Q: What does r2SCAN+rVV10 give for the (011) surface of Er6CoTe2 (space group Amm2)?
A: The surface energy is 0.86 J/m^2.